* LuRhAl in Pnma: r2SCAN meta-GGA imaginary part of the interband dielectric function at 0.5 eV 61, imaginary part of the interband dielectric function at 0.75 eV 43, imaginary part of the interband dielectric function at 1 eV 37, imaginary part of the interband dielectric function at 1.25 eV 33, imaginary part of the interband dielectric function at 1.5 eV 27, imaginary part of the interband dielectric function at 2 eV 15
* rhombohedral LaRh3Si7 in R-3c: r2SCAN meta-GGA imaginary part of the interband dielectric function at 0.5 eV 9.5, imaginary part of the interband dielectric function at 0.75 eV 13, imaginary part of the interband dielectric function at 1 eV 19, imaginary part of the interband dielectric function at 1.25 eV 24, imaginary part of the interband dielectric function at 1.5 eV 23, imaginary part of the interband dielectric function at 2 eV 18
* LaAl3Ge3 in R-3: r2SCAN meta-GGA imaginary part of the interband dielectric function at 0.5 eV 0.22, imaginary part of the interband dielectric function at 0.75 eV 0.51, imaginary part of the interband dielectric function at 1 eV 5.9, imaginary part of the interband dielectric function at 1.25 eV 16, imaginary part of the interband dielectric function at 1.5 eV 17, imaginary part of the interband dielectric function at 2 eV 15
* tetragonal NdB2C2 in P4/mbm: r2SCAN meta-GGA imaginary part of the interband dielectric function at 0.5 eV 14, imaginary part of the interband dielectric function at 0.75 eV 12, imaginary part of the interband dielectric function at 1 eV 4.3, imaginary part of the interband dielectric function at 1.25 eV 2.2, imaginary part of the interband dielectric function at 1.5 eV 1.8, imaginary part of the interband dielectric function at 2 eV 5.1
* monoclinic Pd4Pt3Cu2 in C2/m: r2SCAN meta-GGA imaginary part of the interband dielectric function at 0.5 eV 191, imaginary part of the interband dielectric function at 0.75 eV 110, imaginary part of the interband dielectric function at 1 eV 62, imaginary part of the interband dielectric function at 1.25 eV 41, imaginary part of the interband dielectric function at 1.5 eV 30, imaginary part of the interband dielectric function at 2 eV 19
* rock-salt YbSe in Fm-3m: r2SCAN+rVV10 imaginary part of the interband dielectric function at 0.5 eV 27, imaginary part of the interband dielectric function at 0.75 eV 15, imaginary part of the interband dielectric function at 1 eV 9.4, imaginary part of the interband dielectric function at 1.25 eV 6.7, imaginary part of the interband dielectric function at 1.5 eV 5.4, imaginary part of the interband dielectric function at 2 eV 3.7
* monoclinic Y6Bi5Se in C2/m: r2SCAN+rVV10 imaginary part of the interband dielectric function at 3 eV 12, imaginary part of the interband dielectric function at 5 eV 9.5
* orthorhombic MgGa in Cmcm: r2SCAN meta-GGA imaginary part of the interband dielectric function at 0.5 eV 13, imaginary part of the interband dielectric function at 0.75 eV 8.8, imaginary part of the interband dielectric function at 1 eV 8.7, imaginary part of the interband dielectric function at 1.25 eV 8.5, imaginary part of the interband dielectric function at 1.5 eV 8.9, imaginary part of the interband dielectric function at 2 eV 21
* rhombohedral Nb2AuC in R-3m: r2SCAN meta-GGA imaginary part of the interband dielectric function at 3 eV 20, imaginary part of the interband dielectric function at 5 eV 11
* VMnPtGa in F-43m: r2SCAN meta-GGA imaginary part of the interband dielectric function at 3 eV 15, imaginary part of the interband dielectric function at 5 eV 5.8
* tetragonal CaTi2Pd9 in P4/mmm: r2SCAN meta-GGA imaginary part of the interband dielectric function at 0.5 eV 39, imaginary part of the interband dielectric function at 0.75 eV 15, imaginary part of the interband dielectric function at 1 eV 16, imaginary part of the interband dielectric function at 1.25 eV 29, imaginary part of the interband dielectric function at 1.5 eV 46, imaginary part of the interband dielectric function at 2 eV 36
* tetragonal Ca2TaIr4Ga3 in P-4m2: r2SCAN meta-GGA imaginary part of the interband dielectric function at 3 eV 14, imaginary part of the interband dielectric function at 5 eV 7.3
* monoclinic PaRuZn2 in P21/m: r2SCAN meta-GGA imaginary part of the interband dielectric function at 3 eV 18, imaginary part of the interband dielectric function at 5 eV 11
* orthorhombic Ca2Pd4Si3 in Cmce: r2SCAN meta-GGA imaginary part of the interband dielectric function at 3 eV 7.6, imaginary part of the interband dielectric function at 5 eV 6.3
* orthorhombic Ca6PdPt5 in Cmmm: r2SCAN meta-GGA imaginary part of the interband dielectric function at 3 eV 4.8, imaginary part of the interband dielectric function at 5 eV 3.8
* Pd4PtAu4 in I4/mmm: r2SCAN meta-GGA imaginary part of the interband dielectric function at 3 eV 10, imaginary part of the interband dielectric function at 5 eV 4.9